DFT results

| Compound | Symmetry | Functional | Result |
|---|---|---|---|
| CaB$_2$C$_2$ | I4/mcm | r2SCAN+rVV10 | mass density 2.72 g/cm^3; atomisation energy per atom 6.49 eV atom⁻¹ |
| WC-type ZrSe | P$\bar{6}$m2 | r2SCAN meta-GGA | mass density 7.02 g/cm^3; decomposition energy (negative if stable) -141 meV atom⁻¹; atomisation energy per atom 5.66 eV atom⁻¹; D(E$_F$) 0.08 per eV per atom |
| LiAlTe$_2$ | I$\bar{4}$2d | r2SCAN meta-GGA | mass density 3.98 g/cm^3; decomposition energy (negative if stable) -57 meV atom⁻¹; atomisation energy per atom 3.28 eV atom⁻¹ |
| TlLaOF$_2$ | P4/nmm | vdW-DF-cx | mass density 7.34 g/cm^3; decomposition energy (negative if stable) 69 meV atom⁻¹ |